Computed values

Q: What does rev-vdW-DF2 with HSE06 band edges give for substitutional Li on the Ti site in tetragonal perovskite BaTiO₃ (Δμ_i = 0 for all elements, relative to the elemental phases) (remark: the perfect host is probably unstable at 0 K; not checked against measurements)?
A: The formation energy with Fermi level in mid gap is 5.93 eV and the most stable charge with Fermi level in mid gap is -3 e.